First-principles data

## Na3Li29Cu10Al22 (I-43m)
DFT-r2SCAN results
least plasma energy over polarisations: 4.47 eV
ratio of the second-greatest to the greatest of the three principal plasma energies: 1
share of sunlight that a flat surface absorbs: 30 %
transmittance of daylight through a film 10 nm thick: 60 %
plasmonic quality −ε1/ε2 at 633 nm: 1.41
reflectance at 633 nm: 62 %